First-principles data

Mg2Hg2S3Se in R3m, rhombohedral (-1% biaxial strain in the (11-20) plane) was studied in DFT-HSE06, where its calculated E_gap equals 1.11 eV.
ZnHg3S2Se2 in C2 was studied in r2SCAN+D3(BJ), where its ΔH_mix relative to Hg2SSe (I-42d) and Zn2SSe (I-42d) equals 5.987 meV atom⁻¹.